Simulation summary

compound & symmetry & system & functional & remark & ionization energy [eV] \\
\hline
boron nitride & No. 187 & two-dimensional crystal, 2 ML & revTPSS & doubtful & 5.85 \\